DFT results

Task: estimate the DFT (r2SCAN) result for a Ga_i center in TiGeSi (C2/c) (remark: with the framework broken).
Answer: single-atom gallium binding energy in the host -2.68 eV

Task: estimate the DFT (r2SCAN) result for a Ga_i center in Ti4GaN3 (P6_3/mmc).
Answer: single-atom gallium binding energy in the host -1.94 eV, relaxation volume of one Ga interstitial 11.8 Å³ and change in total magnetization of the cell upon insertion of one Ga atom 0.00 μ_B

Q: What does DFT (r2SCAN) give for interstitial Ga in Hf8N5 (P-4m2)?
A: The single-atom gallium binding energy in the host is -2.53 eV, the relaxation volume of one Ga interstitial is 16.0 Å³ and the change in total magnetization of the cell upon insertion of one Ga atom is 0.00 μ_B.

Q: What does DFT (r2SCAN) give for a Ga_i center in Zr4MgN5 (I4/m) (remark: with one N atom pushed out of its site, with the framework broken)?
A: The single-atom gallium binding energy in the host is -8.31 eV.